{"formula": "hydroxylated α-cristobalite SiO2(101) (single silanols, 4.9 OH/nm²)", "case": "band of the Si-O stretch of OH bonded to Si (mixed with the bend of OH bonded to Si; motion of the slab's own bonds; the lower in wavenumber of 2 such; 2 modes per cell) at the reacting site after the step O-Ru(C5H5)* + H2O + H2O → O-Ru(OH)* + CpH + H2O (earlier: RuCp2 binds at O-H and loses Cp as CpH), 1.6 nm² cell", "xc": "r2SCAN+rVV10", "remark": "such values missed their lab check in r2SCAN+rVV10; the product may have lower forms", "mean harmonic wavenumber weighted by IR intensity [cm⁻¹]": 892, "harmonic band position after H → D exchange [cm⁻¹]": 879}
{"formula": "(-111) facet of monoclinic HfO2 hydroxylated to 2.3 terminal and 2.3 bridging OH sites per nm²", "case": "band of the bend of OH bonded to two Hf (the lower in wavenumber of 2 such; 2 modes per cell) at the reacting site after the step O-H* + MoOCl4 → O-MoOCl3* + HCl, 1.3 nm² cell", "xc": "r2SCAN+rVV10", "remark": "such values missed their lab check in r2SCAN+rVV10; other bonds also changed, which the equation doesn't show; the product may have lower forms; less sure, as it couples to atoms that were held", "mean harmonic wavenumber weighted by IR intensity [cm⁻¹]": 683, "harmonic band position after H → D exchange [cm⁻¹]": 527}
{"formula": "otherwise hydrogen-terminated Si(110) surface", "case": "band of the symmetric Ga-Cl stretch of Cl bonded to Ga (mixed with the Si-Ga stretch of Ga bonded to two Cl and Si; motion of the slab's own bonds; one mode per cell) at the reacting site after the step GaCl3(g) → GaCl2* + Cl* (at two bonded surface atoms (bare Si and bare Si)), 1.3 nm² cell", "xc": "r2SCAN+rVV10", "remark": "the product may have lower forms; less sure, as it couples to atoms that were held", "harmonic vibrational wavenumber ν̃ [cm⁻¹]": 430, "harmonic band position after H → D exchange [cm⁻¹]": 430}